1. hexagonal cobalt (#194), P_Co at a basal <a>-type edge dislocation, Burgers vector 1/3⟨11-20⟩, line along ⟨1-100⟩, glide plane (0001), one defect per 8.7 Å of line: RPBE distance from P to its nearest atom (at the core) 2.32 Å, Löwdin charge of P (at the core) -0.49 e, Hirshfeld moment of P (at the core) 0.06 μB, distance of its best site from the core's centre 5.0 Å, excess Voronoi volume of its best site in the clean core -2.4 %
2. SiC (P63mc), P on C's site at the Si core of the basal 90° Shockley partial, 4H polytype, Burgers vector 1/3⟨1-100⟩, line along ⟨11-20⟩, glide plane (0001), core structure: glide set, with the single-period reconstruction, one defect per 12.3 Å of line: r2SCAN distance from P to its nearest atom (at the core, charge +1) 2.18 Å, Löwdin charge of P (at the core, charge +1) -0.16 e, distance of its best site from the core's centre (charge +1) 2.4 Å, excess Voronoi volume of its best site in the clean core (charge +1) 12.9 %